Computed values

| Crystal | Case | Functional | Remark | Internal H-H bond length of the adsorbate [Å] |
|---|---|---|---|---|
| H$_{2}$ adsorbate on Al-terminated Al$_{3}$Ta(110) bearing 21.5 H atoms nm⁻² | 1.4 nm² cell | rev-vdW-DF2 | the layer is metastable | 0.75 |